According to DFT (PBEsol), AgCuAs2S2 (Pmn21) (-0.5% uniaxial strain along [100]) has an a-axis lattice constant of 3.790 Å, a cell length b of 11.70 Å, a c of 5.610 Å, a density of 5.147 g/cc, an average nearest-neighbor distance of 2.300 Å and a shortest Ag–neighbor distance in the first coordination shell of 2.465 Å.

At the DFT (PBEsol) level, Cd2InVO6 (C2/m) (+1% uniaxial strain along [001]) shows an a-axis lattice constant of 9.378 Å, a cell length b of 5.543 Å, a c of 5.460 Å, a density of 6.927 g/cc, an average nearest-neighbor distance of 1.969 Å and a shortest In–neighbor distance in the first coordination shell of 2.145 Å.

At the DFT (LDA) level, Hf2ZrTiO8 (Pmm2) shows an a-axis lattice constant of 3.494 Å, a cell length b of 6.995 Å, a c of 5.083 Å, a density of 8.342 g/cc and an average nearest-neighbor distance of 1.990 Å.

At the DFT (PBEsol) level, BaSrHfZrO6 (P4/nmm) shows an a-axis lattice constant of 5.860 Å, a c of 8.286 Å, a density of 6.895 g/cc, an average nearest-neighbor distance of 2.228 Å, a shortest Zr–neighbor distance in the first coordination shell of 2.052 Å and a d_max from Zr to its first coordination shell of 2.111 Å.

According to DFT (r2SCAN), Cu4In3AlO8 (P2/m) (-0.5% uniaxial strain along [001]) has an a-axis lattice constant of 5.567 Å, a cell length b of 3.188 Å, a c of 11.61 Å, a density of 6.135 g/cc, an average nearest-neighbor distance of 1.903 Å and a shortest Cu–neighbor distance in the first coordination shell of 1.833 Å.

At the DFT (PBEsol) level, delafossite copper indium oxide (R-3m) (-1% biaxial strain in the (10-10) plane) shows an a-axis lattice constant of 3.328 Å, a c of 17.13 Å, a density of 6.442 g/cc, an average nearest-neighbor distance of 1.902 Å, a shortest O–neighbor distance in the first coordination shell of 1.812 Å and a d_max from O to its first coordination shell of 1.812 Å. When unstrained CuInO2 (delafossite, R-3m) is measured, a = 3.292, c = 17.388 Å.

According to rev-vdW-DF2, Mo2SSe3 (P3m1) (+3% biaxial strain in the (0001) plane) has an a-axis lattice constant of 3.365 Å, a c of 12.67 Å, a density of 6.157 g/cc, an average nearest-neighbor distance of 2.520 Å, a shortest Mo–neighbor distance in the first coordination shell of 2.450 Å and a d_max from Mo to its first coordination shell of 2.562 Å.

At the DFT (PBE) level, NaMgCo6Si4 (Imm2) shows an a-axis lattice constant of 6.689 Å, a cell length b of 8.887 Å and a c of 5.308 Å.

At the DFT (PBEsol) level, LaYAl2O6 (I-42m) (at 12 GPa) shows an a-axis lattice constant of 5.167 Å, a c of 7.451 Å, a density of 6.307 g/cc, an average nearest-neighbor distance of 1.965 Å, a shortest Y–neighbor distance in the first coordination shell of 2.294 Å and a d_max from Y to its first coordination shell of 2.294 Å.

At the DFT (PBEsol) level, Mn3GaN (manganese gallium nitride) (P4/mmm) (+1.5% biaxial strain in the (001) plane) (remark: not the ground state) shows an a-axis lattice constant of 3.801 Å, a c of 3.707 Å, a density of 7.705 g/cc, an average nearest-neighbor distance of 2.033 Å, a shortest Ga–neighbor distance in the first coordination shell of 2.655 Å and a d_max from Ga to its first coordination shell of 2.688 Å.

At the DFT (PBE) level, LiCuInS3 (Imm2) (at 4.5 GPa) shows an a-axis lattice constant of 3.460 Å, a cell length b of 4.435 Å, a c of 13.98 Å, a density of 4.356 g/cc, an average nearest-neighbor distance of 2.361 Å and a shortest Cu–neighbor distance in the first coordination shell of 2.225 Å.

At the DFT (PBE) level, Ag5HgSbO6 (P-31c) shows an a-axis lattice constant of 6.023 Å, a c of 12.48 Å, a density of 8.116 g/cc and an average nearest-neighbor distance of 2.131 Å.

According to rev-vdW-DF2, TaMoSe3Te (P3m1) (-1.5% uniaxial strain along [1-100]) has an a-axis lattice constant of 3.397 Å, a c of 13.26 Å, a density of 7.961 g/cc, an average nearest-neighbor distance of 2.597 Å, a shortest Se–neighbor distance in the first coordination shell of 2.554 Å and a d_max from Se to its first coordination shell of 2.583 Å.

At the DFT (PBE) level, NdCo2Ge (Pnma) shows an a-axis lattice constant of 7.366 Å, a cell length b of 6.366 Å and a c of 5.729 Å.

According to DFT (r2SCAN), Zr3TiSi4 (Pm) has an a-axis lattice constant of 5.248 Å, a cell length b of 3.754 Å, a c of 6.899 Å, a density of 5.301 g/cc, an average nearest-neighbor distance of 2.571 Å and a β (conventional cell) of 90.56 degrees.

According to DFT (r2SCAN), Ba2FeNbO6 (barium iron niobate) (P4/mmm) (at 7.5 GPa) has an a-axis lattice constant of 3.987 Å, a c of 8.098 Å, a density of 6.700 g/cc and an average nearest-neighbor distance of 2.126 Å.